{"formula": "free pair of neutral lithium and indium atoms", "case": "lowest-energy state found, with respect to the isolated atoms", "xc": "scalar-relativistic PBE0", "remark": "not checked against measurements", "two-body interaction energy at 0.8 Å separation [eV]": 79.25, "two-body interaction energy at 0.9 Å separation [eV]": 50.55, "two-body interaction energy at 1 Å separation [eV]": 32.95, "two-body interaction energy at 1.1 Å separation [eV]": 22.02, "two-body interaction energy at 1.2 Å separation [eV]": 15.07, "two-body interaction energy at 1.3 Å separation [eV]": 10.48}